r²SCAN+rVV10 gives a free-standing (10-10) film of 7 cation layers cut from wurtzite (P63mc) GaN (bare) (remark: not checked against measurements) a surface stress along the cell's 3.19 Å edge (positive if tensile) of -2.10 N/m, a surface stress perpendicular to the cell's 3.19 Å edge (positive if tensile) of -1.24 N/m and a magnitude of the shear surface stress along the cell's 3.19 Å edge of 0.00 N/m.